DFT results

| Crystal | Symmetry | Theory | Result |
|---|---|---|---|
| Mg3Rh4Ge | P4/mmm | r2SCAN | plasma frequency 5.69 eV; rms Fermi velocity 7.59 ×10⁵ m/s; resistivity times mean free path 12.1 ×10⁻¹⁶ Ω m²; lowest plasma frequency 5.20 eV; highest plasma frequency 5.92 eV; resistivity times mean free path along best axis 11.1 ×10⁻¹⁶ Ω m² |
| monoclinic CrAgNaCl6 | C2 | r2SCAN+U | magnetic moment 0.00 μB/atom |
| NbNi4Cu | F-43m | r2SCAN | volume 11.8 Å³/atom |
| monoclinic PuRh2Na3S6 | C2/m | r2SCAN | electron effective mass 1.40 m_e |